Simulation summary

HSE predicts that Ca on Ga's site next to a vacancy of N in wurtzite GaN in P63mc (charge +1, spin 1/2, about Cs symmetry, nucleus: Ga with 3 N at 1.88 to 1.90 Å, with the most spin, mean of 2 alike) has an e²qQ/h for ⁶⁹Ga of 78.1 MHz, an EFG asymmetry (V_xx − V_yy)/V_zz of 0.12, a net spin within the atom's Voronoi cell of 0.187 electrons, a s-orbital spin population in the atom's PAW sphere of 0.007 electrons, a spin-up minus spin-down p occupation in the atom's PAW sphere of 0.050 electrons and a d-orbital spin population in the atom's PAW sphere of 0.010 electrons.
r²SCAN predicts that an O atom (bonded to 4 Zn; 2.56 Å from the defect) at an O vacancy holding two H (charge 0; as two H on metals; the missing O was bonded to 1 Ga and 3 Zn; nearest metals Ga at 1.6 Å, Zn at 2.1 Å, Zn at 2.2 Å, Zn at 3.0 Å and Zn at 3.5 Å) in amorphous Ga-Zn oxide (Ga:Zn = 1:5) (remark: such values missed their lab check; a learned potential made the glass; includes a lasting rearrangement of the glass) has a C_Q(¹⁷O) of -2.18 MHz and an electric-field-gradient (EFG) asymmetry η of 0.67.
r²SCAN predicts that Al on Y's site next to a vacancy of O in cubic Y2O3 in Ia-3 (in its lowest form at each charge) (remark: its two charges lie on unlike sites or axes; not checked against measurements) has an ε(+/0) − E_v of 3.78 eV, a d(E_T − E_V)/dp, +1/0 level of 38 meV/GPa and a pressure dependence of the (+1/0) level depth below E_C, d(E_C − E_T)/dP of -11 meV/GPa.
r2SCAN+rVV10//rev-vdW-DF2 gives the reaction Ru(cod)(CO)3* → Ru(cod)(CO)2* + CO* on Ru(0001) precovered with 7.5 O per nm² (1.59 nm² cell, cod: 1,5-cyclooctadiene) (remark: the same calculation in rev-vdW-DF2 missed its lab check on clean surfaces' barriers; the barrier may be far too high, as the path may not begin at the reactant's lowest pose) an E_TS relative to the gas-phase reactant of -3.03 eV.